{"formula": "InGaAlP3", "sg": "Cc", "xc": "HSE", "calculated band gap [eV]": 2.3}
{"formula": "CdSn5Te5S", "sg": "Cm, No. 8", "xc": "B3LYP", "calculated band gap [eV]": 0.9}